| formula | symmetry | theory | result |
|---|---|---|---|
| Ca2GaSbSe5 | Cmc21 | r2SCAN+rVV10 shifted to the HSE06 gap | index of refraction along a at a wavelength of 589 nm 3.64; b-axis refractive index at 589 nm 3.40; RI at 589 nm (along c) 3.59 |
| Rb3Tl3MgCl8 | R-3m | r2SCAN+rVV10 | electron effective mass m* 1.40 m0 |
| Rb3RuH7 | Fmm2 | DFT (r2SCAN) | avg. Bader charge (Rb) 0.80 e; avg. Bader charge (Ru) 0.42 e; avg. Bader charge (H) -0.40 e |
| Ag2ZnSn | P4/mmm | DFT (r2SCAN) | CIE L* 91; a* (CIELAB colour) -4; color parameter b* 0.00; C* value in CIELAB color space 4 |